Within one-shot HSE06 on r2SCAN+rVV10 orbitals and geometries, an unsupported 8-cation-layer (101) slab cleaved from ferroelectric o-ZrO2 (Pca21) ([001] polar axis, NH groups replacing oxygen one for one, 3 per 37 Å² on each face, face polarity from the unrelaxed cut) (remark: not checked against measurements) is found to have an energy of the crystal that it was cut from relative to the bulk monoclinic (P21/c) phase of 62.4 meV per cation.

interstitial O in amorphous InGaZnO4 of low density (5.24 g/cm³) (charge 0, as a peroxide ion, with O bonded to Ga at 1.86 Å, In at 2.18 Å, and O bonded to Zn at 2.02 Å, In at 2.18 Å) was studied in r²SCAN (remark: a learned potential made the glass), where its O-O bond length equals 1.468 Å, its highest harmonic wavenumber of the defect's atoms, with the host held equals 915 cm-1 and its mean Bader charge of that O equals -0.70 e.